Calculated properties

intermetallic Y₃Ni₄In₁₃ (Pm3̄n) was studied in r2SCAN, where its formation energy equals -0.39 eV per atom. intermetallic CsAgPb₃ (I4̄m2) was studied in LDA, where its formation energy equals 0.00 eV per atom. radium zirconium tin oxide (Ra₈ZrSn₃O₁₆) (Immm) (nonmagnetic calculation) was studied in r2SCAN, where its formation energy equals -2.69 eV per atom. Within r²SCAN+D4, NH₄CuCl₂ (I4̄) is found to have a formation energy of -0.66 eV per atom.